DFT results

compound	space group	case	functional	remark	result
GaAl4As3Bi2	R3m	-	PBEsol	without LO-TO splitting	highest-frequency Γ mode without LO–TO splitting 347 cm⁻¹
Ba2V3O9	P21	ε_biax = +1% in the (001) plane, all other strains zero	r2SCAN	-	calculated Eg 0.84 eV
Ti3Mg2	R-3m	ε_biax = -2.4% in the (0001) plane, all other strains zero	LDA (VWN)	-	near-Fermi-level density of states (DOS, window half-width ≈ 0.2 eV) 1.568 states/eV per atom; near-EF spin polarization 2.78 %; largest single-site spin moment (m_max) 0.512 Bohr magnetons
Fr2CsH3	I4/mmm	-	TASK	-	directional harmonic mean hole mass ⟨1/mh*⟩⁻¹ 0.846 m_0
Ge2Si3C3	P3m1	-	LDA	-	volume 12.3 A^3/atom
SrCaMo2O8	I-4	-	PET-OMAD-S (machine-learned potential)	-	bulk modulus K 75 GPa
TiTaPtAl5	P4/mmm	-	r2SCAN	-	E_form -0.43 eV/atom
TiMo7	P4/mmm	-	SCAN+rVV10	-	near-Fermi-level density of states (DOS, window half-width ≈ 0.2 eV) 0.478 states/eV per atom
fluorite-type PtSn2	-	ε_biax = +2.4% in the (110) plane, all other strains zero	r2SCAN	-	near-Fermi-level density of states (DOS, window half-width ≈ 0.2 eV) 0.339 states/eV per atom; mean Fermi speed 9.167 10⁵ m/s; energy relative to the unstrained structure 17.70 meV/atom; mean biaxial stress (tension positive) 4.987 GPa
YInSSe	R3m	-	HISS	-	calculated Eg 1.41 eV
AsSCl	P21/m	-	vdW-DF3-opt2	-	calculated Eg 1.23 eV
CsNaMoCl6	P312	(0001) plane strained biaxially by +2.4%	r2SCAN	without LO-TO splitting	highest-frequency Γ mode without LO–TO splitting 324 cm⁻¹